First-principles data

- non-crystalline SiOₓ of composition x = 1.5 (Si44O66 cell), reaction Si-Si + HCl → Si-Cl + H-Si of one molecule with one Si-Si bond, final (product) state at a representative Si–Si bond (2.37 Å), attacked Si environment 3 O + 1 Si, leaving Si environment 2 O + 2 Si at 99°, 109° and 117° to the bond: r2SCAN+rVV10 (remark: the glass is a bond-switching model) distance of the leaving Si from the Si under attack 4.05 Å, Si(attacked)–Cl(molecule) distance 2.00 Å, distance of the transferred hydrogen atom from the molecule's chlorine atom 4.55 Å, internuclear distance r from the migrating H to the leaving-group Si 1.48 Å